First-principles data

Formula & Space group & Method & Result & lab value \\
\hline
CsBr$_2$ & C2/m, #12 & r²SCAN & formation energy from the elements -1.5 eV atom⁻¹ & - \\
Al$_2$CS & P$\bar{4}$m2, #115 & mBEEF & computed direct band gap 1.844 eV & - \\
BN (boron nitride) & P$\bar{6}$m2, #187 & rVV10 & formation energy from the elements -1.3 eV atom⁻¹ & BN (hexagonal (graphite-like), P63/mmc): formation enthalpy -254 kJ/mol \\
CaC$_2$N$_2$Se$_2$ & C2/c, #15 & r²SCAN0 & computed direct band gap 5.155 eV & - \\